DFT results

formula; case; method; remark; G(TS6, Si-O breaking) − G(separated reactants) at 25 °C [kJ/mol]
Si–O bond cleavage in SiF3-OSi(OH)3 (a cluster model of SiO2) by OH⁻ in aqueous solution; 6 additional explicit water molecules, 1 M etchant, associative mechanism; ωB97M-V/C-PCM//B3LYP-D4; "this method missed its lab check; no saddle was found, so a constrained structure stands in for it; in ωB97M-V/SMD it lies below a neighboring minimum, so is no barrier from that side"; -44.7